HSE06 run on Mg3FeO4 (space group C2/m, No. 12), temperature: 300 (remark: without scattering by spins) finished: lattice thermal conductivity (LTC) along the highest-LTC direction, HSE06-BTE, 300 K = 21.19 W m-1 K-1, κL,avg (300 K, isotopically pure, BTE, HSE06) = 18.81 W m-1 K-1, κ_lat (a axis, 300 K, HSE06 BTE) = 18.87 W m-1 K-1, κph,b (300 K, HSE06 BTE) = 15.57 W m-1 K-1, lattice thermal conductivity along the c axis at room temperature (BTE, HSE06) = 20.02 W m-1 K-1